r2SCAN predicts that a-Zn0.65Ga0.19Sn0.16O1.255 (remark: a learned potential made the glass) has a static dielectric constant of 12.7. r2SCAN gives a-Zn0.63Si0.14W0.14Hf0.09O1.51 (remark: a learned potential made the glass) a static dielectric constant of 13.2. r2SCAN predicts that a-AlSiYOxNy (Al:Si:Y = 63:24:13, O:N = 59:41) (remark: a learned potential made the glass) has a static dielectric constant of 10.5. r2SCAN predicts that amorphous Ge29Si19Se52 (remark: a learned potential made the glass) has a static dielectric constant of 11.9. r2SCAN gives amorphous B40H31N29 at 2.009 g/cm³ (remark: a learned potential made the glass) a static dielectric constant of 6.06. r2SCAN gives a-SiAlZrOxNy (Si:Al:Zr = 64:28:8, O:N = 65:35) (remark: a learned potential made the glass) a static dielectric constant of 8.17. r2SCAN gives a-LaAlHfOxNy (La:Al:Hf = 47:28:25, O:N = 56:44) (remark: a learned potential made the glass) a static dielectric constant of 21.9. r2SCAN gives amorphous Al62Y25Sr13 oxide (remark: a learned potential made the glass) a static dielectric constant of 11.2. r2SCAN predicts that amorphous Si63Al37 oxynitride with 37% N (remark: a learned potential made the glass) has a static dielectric constant of 7.64. r2SCAN predicts that a-AlLaHfOxNy (Al:La:Hf = 57:22:21, O:N = 80:20) (remark: a learned potential made the glass) has a static dielectric constant of 14.6. r2SCAN gives a-Ge0.28As0.23Se0.49 (remark: a learned potential made the glass) a static dielectric constant of 11.0. r2SCAN gives a-Hf0.84Si0.08Ta0.08O2.04 (remark: a learned potential made the glass) a static dielectric constant of 18.6.